Computed values

a-In-Zn-O (cation ratio In:Zn = 1:2), In atom (bonded to 6 O; 3.42 Å from the defect) at interstitial H (charge +1; as a hydroxyl; nearest metals Zn at 2.3 Å, In at 2.5 Å, In at 2.6 Å, In at 2.8 Å and In at 2.9 Å)
functional: LAK on r2SCAN geometries
remark: such values missed their lab check, which had only other elements; a learned potential made the glass
¹¹⁵In quadrupolar coupling constant C_Q: -141 MHz

a-Ga-Zn-O (cation ratio Ga:Zn = 5:1), 12 Zn atoms, undefected host, quenched structure no. 8
functional: HSE06 on r2SCAN geometries
remark: such values missed their lab check; a learned potential made the glass
mean absolute C_Q(⁶⁷Zn) (all sites): 18.3 MHz
site-averaged magnitude of the ⁶⁷Zn NMR quadrupolar coupling C_Q (9 sites with 4 O in the first coordination shell): 19.8 MHz
site-averaged magnitude of the ⁶⁷Zn NMR quadrupolar coupling C_Q (3 sites with 5 O in the first coordination shell): 14.0 MHz

an O vacancy with added H near the interface of amorphous La2O3 on amorphous SiO2, 0.3 Å into the amorphous SiO2 from interface 1
functional: DFT-HSE06
remark: one site in one model; includes a wider rearrangement of the stack; its depth differs with its charge; this method missed its lab check
defect level (+1/-1) above E_V of a-La2O3: 3.97 eV

an antiparallel bilayer of GaSe-type InS on ZrSe2 in AbC BaaB stacking, sites lettered from the bottom, anions in capitals, strained to a common lattice
functional: DFT (LDA)
remark: not checked against measurements
valence band edge referenced to the upper vacuum level: -5.880 eV
CB edge position vs. top vacuum level: -5.488 eV

gaseous CoF(CO)3, name: tricarbonylfluorocobalt
functional: G0W0@ωB97X-D3(BJ)//ωB97X-D3(BJ)
remark: not checked against measurements; a ground state's spin is unsure
E_B of occupied level 1 (numbered from the HOMO, degenerate levels grouped): 8.6 eV
E_B of occupied level 2 (numbered from the HOMO, degenerate levels grouped): 9.2 eV
E_B of occupied level 3 (numbered from the HOMO, degenerate levels grouped): 9.9 eV
E_B of occupied level 4 (numbered from the HOMO, degenerate levels grouped): 10.8 eV
E_B of occupied level 5 (numbered from the HOMO, degenerate levels grouped): 12.0 eV
E_B of occupied level 6 (numbered from the HOMO, degenerate levels grouped): 12.7 eV

polar Pca2₁ Hf0.5Zr0.5O2 with cation-site fractions of 6.25% Ba and 6.25% W, cell relaxed to zero stress, single Hf14Zr14Ba2W2O64 SQS, lowest-energy polarization inversion path found with no imposed uniformity, 32 f.u.
functional: HSE06 on r2SCAN+rVV10 geometries
remark: not checked against measurements
ferroelectric switching barrier: 1.0 meV per formula unit

amorphous In-Zn oxide (In:Zn = 1:5), interstitial H (charge 0; as H on metal; nearest metals Zn at 1.7 Å, Zn at 1.7 Å, Zn at 2.6 Å, Zn at 2.8 Å and Zn at 2.9 Å)
functional: DFT-HSE06
remark: not checked against measurements; a learned potential made the glass
formation energy of this charge state above the mean of its two neighbours, positive if never stable, hydride only at -1: 2.00 eV

baddeleyite-type HfO2, Hf-site Pd, charge +1, spin 1/2, about C1 symmetry, nucleus: Hf with 7 O at 2.03 to 2.33 Å, 2.33 Å from the atom with the most spin
functional: r2SCAN on HSE06 geometries
atomic spin population (Voronoi partitioning): -0.010 electrons

AlHF on the mixed aluminum/ruthenium-terminated RuAl (110) surface
functional: rev-vdW-DF2
shortest Al–Ru bond length between adsorbate and surface: 2.42 angstrom
minimum Al(ads)-Al(surf) bond distance: 2.87 angstrom
shortest H–Ru bond length between adsorbate and surface: 1.67 angstrom
internal Al-F bond length of the adsorbate: 1.66 angstrom
internal Al-H bond length of the adsorbate: 2.00 angstrom

CH3OH* → CH2OH* + H* on acac-precovered Rh(211) (1.7 acac/nm²), 1.78 nm² cell, acac: acetylacetonate
functional: rev-vdW-DF2
remark: this method missed its lab check on clean surfaces' barriers; the barrier may be too high, as the path starts above the reactants' lowest state
reaction barrier measured from the adsorbed reactant: 0.75 eV
reverse reaction barrier with respect to separately adsorbed products: 0.83 eV

a single Pt adatom on Ta(110) under 1.5% of biaxial compression
functional: r2SCAN+rVV10
d_min(adatom–Ta) at the saddle point of the lowest-energy hopping path: 2.48 angstrom
height h at the TS of the most favorable hop, above the top atom of the clean surface: 1.92 angstrom
Bader charge at the transition state of the lowest-barrier hop: -1.02 e
absolute Hirshfeld spin moment of the adatom at the saddle point of the easiest hop: 0.00 Bohr magnetons

transition state of the gas-phase reaction Hf(CH3O)(MeCp)2(CH3) + cyclo[OSiH2OSiH2OSiH2] → Hf(OSiH2OSiH2OSiH2(cyclo[C(CH3)CHCHCHCH]))(CH3O)(MeCp)(CH3), singlet path; second reactant: a molecular model of a siloxane ring of three Si; surface modeled: silica
functional: ωB97X-D3(BJ)
imaginary frequency magnitude: 133 cm^-1
C–Si bond length (additional bond between the reactants): 2.54 angstrom
Mayer bond order of the additional C–Si bond between the two reactants: 0.19
sum of Hirshfeld charges on the atoms of the first reactant: 0.28 e

wurtzite GaN [P6_3mc, hexagonal], defect pair of Ga-site Sc and a Ga monovacancy, charge -2, spin 1/2, about C1 symmetry, nucleus: N with 3 Ga at 1.92 to 1.93 Å, with the most spin
functional: DFT-HSE06
¹⁴N Fermi contact hyperfine constant: 38.1 MHz
axial part b of the ¹⁴N hyperfine interaction (A∥ = a_iso + 2b): 38.9 MHz
e²Qq/h (¹⁴N): 4.15 MHz
asymmetry parameter η: 0.03
atomic spin population (Voronoi partitioning): 0.854 electrons
atomic s spin population ρ_s (PAW sphere): 0.024 electrons

amorphous oxide with a metal composition of In:Ga:Zn = 2:1:3, O atom (bonded to 1 In, 1 Ga and 2 Zn at 1.85 to 2.32 Å), undefected host, quenched structure no. 6
functional: DFT-r2SCAN
remark: such values missed their lab check; a learned potential made the glass
¹⁷O NMR quadrupolar coupling parameter C_Q: 2.73 MHz
electric field gradient asymmetry parameter: 0.60

an SnS-type monolayer of SnTe, at -4% biaxial strain, in a form that is relaxed from a start with the two planes slid opposite ways, and the metals close together between the chalcogens, on the polar form's lattice
functional: DFT-r2SCAN
remark: not checked against measurements
energy difference ΔE relative to the polar phase: 75.62 meV per 4-atom cell

GaInO4Zn [P2/m, monoclinic], defect pair of O-site N and O-site N, Ga and Zn ordered in rows, charge +1, spin 1/2, on the O site with 2 Ga and 2 Zn at a mean 1.99 Å and the O site with 2 Ga and 2 Zn at a mean 1.99 Å, about C2h symmetry, nucleus: In with 6 O at 2.17 to 2.22 Å, 5.34 Å from the atom with the most spin, mean of 4 alike
functional: DFT-HSE06
quadrupolar coupling constant C_Q of ¹¹⁵In: 135 MHz
asymmetry parameter η: 0.40
atomic spin population (Voronoi partitioning): 0.000 electrons

gas-phase dissociation TaO(OH)(OtBu)2 → TaO(OtBu)2 + OH
functional: r2SCAN-D4//ωB97X-D3(BJ)
remark: not checked against measurements
energy required to break the bond at T = 0 K: 5.43 eV

bare tetragonal SrTiO3(001), TiO2-ended, etch step *OH + *OH → *O + H2O(g) (H2O forming from OH and a neighbouring OH; once the site has reacted with 2 HCl), 1.21 nm² cell
functional: r2SCAN+rVV10
remark: not checked against measurements; the initial surface may have a lower form
ΔE_rxn (to separated products): 2.08 eV
reaction energy with the products still adsorbed: 0.74 eV

α-quartz O2Si, defect pair of Si-site Al and Si-site Zr, most stable configuration of each charge state
functional: DFT-HSE06
remark: the pair may not be bound; not checked against measurements
(0/-1) thermodynamic transition level above the valence band edge: 1.57 eV
dε(0/-1)/dP, referenced to the VBM: 31 meV/GPa
pressure coefficient of E_C − ε(0/-1): 74 meV/GPa

bare surface of noncrystalline Al2O3, etch step *AlCl2 + HCl(g) → *AlCl2-Cl + H (on 1 O) (HCl splitting its H-Cl bond; once the site has reacted with 2 HCl), at a site with one Al that starts bonded to O at 1.84, O at 1.87, O at 1.90, Cl at 2.12 and Cl at 2.39 Å, 1.11 nm² cell
functional: r2SCAN+rVV10
remark: one patch of a glass that a learned potential made; charges from the smooth valence density
transition-state Bader charge q of the reacting aluminum atom: 2.48 e
transition-state Bader charge q of the reacting oxygen atom: -1.56 e
transition-state Bader charge q of the reacting chlorine atom: -0.53 e
transition-state Bader charge q of the reacting hydrogen atom: 0.46 e

elementary step Al(C2H5)3* ⟶ Al(C2H5)2* + C2H5* on Al3Ta(110) (Al termination) precovered with 5.0 C2H5/nm², supercell area of 1.4 nm²
functional: harmonic transition-state theory on rev-vdW-DF2
remark: this method missed its lab check on clean surfaces' barriers; the layer rearranges into a higher form than its reference, and a lower one may exist; no saddle, and the path may rise further; may be too fast, as any rise to the separated fragments isn't counted
common logarithm of the reaction probability per surface collision from the gas phase at 300 °C, layer blocking not included: -21.4

beta-Ga2O3, defect pair of Ga-site Be and Ga-site Zn, most stable configuration of each charge state
functional: DFT-HSE06
remark: the supercell may bias an open shell's anisotropy; not checked against measurements
E_f(strained) − E_f(unstrained) for q = -1 at E_F = E_VBM, hydrostatic ΔV/V_0 = -1.5%: -57 meV
E_f(strained) − E_f(unstrained) for q = -1 at E_F = E_VBM, hydrostatic ΔV/V_0 = +1.5%: 49 meV
E_form(ε_biax = -2%) − E_form(ε_biax = 0), (001) plane, q = -1, E_F = E_V: -136 meV
E_form(ε_biax = +2%) − E_form(ε_biax = 0), (001) plane, q = -1, E_F = E_V: 3 meV
formation energy change ΔE_form at the VBM for defect charge -1 (uniaxial stress ∥ [100], -1% strain): -1 meV
formation energy change ΔE_form at the VBM for defect charge -1 (uniaxial stress ∥ [100], +1% strain): -2 meV

gas-phase dissociative ionization e⁻ + PdH(hfac) → Pd(hfac)⁺ + H + 2 e⁻, hfac: hexafluoroacetylacetonato
functional: PBE0-D3(BJ)//ωB97X-D3(BJ)
remark: not checked against measurements
E_th (thermochemical, 0 K): 10.73 eV

HCOOH adsorbed on Ru(10-15) precovered with 1.8 PhEt per nm², 1.69 nm² cell, PhEt: ethylbenzene
functional: optB88-vdW//rev-vdW-DF2
remark: the same calculation in rev-vdW-DF2 missed its lab check on clean surfaces; an adsorbed state may be short-lived; the clean surface's cell may differ in width
ΔE_ads relative to the clean surface (positive = weaker adsorption): 0.02 eV

amorphous oxide with a metal composition of In:Ga:Zn = 1:3:6, Zn atom (bonded to 4 O at 1.95 to 2.01 Å), undefected host, quenched structure no. 6
functional: HSE06 on r2SCAN geometries
remark: such values missed their lab check; a learned potential made the glass
⁶⁷Zn C_Q: -10.6 MHz

Ge(100)-(2×1) slab with one OH at the same end of every dimer in a row and one H at the opposite end, surface O atom (bonded to H and Ge, and to Zn of the adsorbate; donating an H bond to O; level with the adsorbate-free surface's top heavy atom) beside reacted ZnEt2 (split into C2H6OZn (with OH from the slab, on O) and C2H5 (on Ge)), at a coverage of 0.78/nm²
functional: r2SCAN ΔSCF on r2SCAN+rVV10 geometries
remark: its lab check passed, but had no case like this; other products may be lower
O 1s binding energy (referenced to the vacuum level of the adsorbate-free surface, calibrated to one measured line): 536.47 eV

a-In-Zn-O (cation ratio In:Zn = 1:3), O atom (neighbours Zn at 1.94 Å (which has 4 O), Zn at 1.96 Å (4 O), Zn at 2.01 Å (4 O), Zn at 2.01 Å (3 O); 2.4 Å from the defect) at an O vacancy (charge 0; the missing O was bonded to 2 In and 1 Zn; nearest metals Zn at 1.2 Å, In at 1.9 Å, In at 2.1 Å, Zn at 3.2 Å and Zn at 3.4 Å)
functional: HSE06 on r2SCAN geometries
remark: such values missed their lab check; a learned potential made the glass
¹⁷O NMR quadrupolar coupling parameter C_Q: -1.26 MHz
electric field gradient asymmetry parameter: 0.82

amorphous In-Ga oxide (In:Ga = 3:1), Ga atom (bonded to 4 O at 1.82 to 1.87 Å), defect-free, quenched sample 6
functional: HSE06 on r2SCAN geometries
remark: such values missed their lab check; a learned potential made the glass
nuclear quadrupole coupling constant C_Q of ⁷¹Ga: -6.3 MHz

excess Ru atom in non-crystalline Zn2SiO4, most stable site in each amorphous cell, cell-averaged
functional: PBEsol on r2SCAN geometries
remark: not checked against measurements; a learned potential made the glass
(+4/+3) thermodynamic transition level above the valence band edge: 0.33 eV
(+3/+2) thermodynamic transition level above the valence band edge: 0.94 eV
(+2/+1) thermodynamic transition level above the valence band edge: 1.30 eV

zinc-blende ZnSe [F-43m], Te on Se's site
functional: DFT-r2SCAN
QTAIM charge of the Te atom with the defect in the 0 charge state: -0.60 e

zinc-blende AsGa [F-43m, cubic], defect pair of As-site S and H in an interstitial position, charge +1, spin 1/2, about C3v symmetry, nucleus: As with 4 Ga at 2.42 to 2.46 Å, 3.64 Å from the atom with the most spin, mean of 3 alike
functional: PBEsol on HSE06 geometries
remark: this charge is never the stable one; the isotropic part lacks core polarization; in a test radical the isotropic part was over 25% off the all-electron value
A_iso(⁷⁵As): 11.3 MHz
axial component T of the As-75 hyperfine tensor (A∥ = a_iso + 2T): 0.94 MHz

cubic BN, defect pair of B-site C and B-site Si, charge 0, Cs symmetry, atom: the defect's C, with 3 N and 1 Si as neighbours
functional: DFT-r2SCAN
Einstein frequency along the stiffest axis (all other atoms fixed): 982 cm^-1
single-atom vibrational frequency along the axis of intermediate stiffness with all other atoms frozen: 973 cm^-1
lowest principal Einstein frequency of the atom with the rest of the lattice held fixed: 792 cm^-1